DFT results

PBEsol gives perovskite-phase CaTiO₃ with Nd occupying 3 of the Ca sites and Al occupying 3 of the Ti sites in 8 formula units (single stress-free SQS cell, P1, axes a_pc ≤ b_pc ≤ c_pc) (remark: the same calculation in PBEsol on the r2SCAN+rVV10 structure missed its lab check) a high-frequency dielectric constant along a of 5.40, an ε_∞ along b of 5.46 and an optical permittivity ε_∞ along c of 5.31.

PBEsol predicts that an anatase-based superlattice with TiO₂ and SnO₂ layers parallel to the (100) plane (3 and 1 cation planes in turn, stress-free, space group Pmma, the ideal anatase cell's axes) (remark: the same calculation in PBEsol on the r2SCAN+rVV10 structure missed its lab check) has a high-frequency dielectric constant along a of 6.08, an ε_∞ along b of 5.76 and an optical permittivity ε_∞ along c of 5.60.

PBEsol gives Sr₄Ti₃O₁₀:Ba (Ruddlesden-Popper structure, 1 Ba in place of Sr per 2 f.u.) (stress-free, space group Amm2, the ideal Ruddlesden-Popper cell's axes a ≤ b) (remark: the same calculation in PBEsol on the r2SCAN+rVV10 structure missed its lab check) a high-frequency dielectric constant along a of 5.79, an ε_∞ along b of 5.79 and an optical permittivity ε_∞ along c of 5.54.

LDA gives Sr₄Ti₃O₁₀:Ba (Ruddlesden-Popper structure, 4 Ba in place of Sr per 2 f.u.) (most stable configuration found, zero-stress relaxation, SG I4/mmm, axes a ≤ b as in the ideal Ruddlesden-Popper cell) (remark: the same calculation in PBEsol on the r2SCAN+rVV10 structure missed its lab check) a high-frequency dielectric constant along a of 5.95, an ε_∞ along b of 5.95 and an optical permittivity ε_∞ along c of 5.66.